Calculated properties

LuRuIrGa2 intermetallic in I-4m2 was studied in HSE06, where its volume equals 17.6 Å³/atom.

Within optB88-vdW, TaAsO5 in P4/nmm (under uniaxial strain of -3.6% in the [110] direction) is found to have an energy relative to the unstrained cell of 7.578 meV/atom and a uniaxial stress, positive in tension of -5.133 GPa.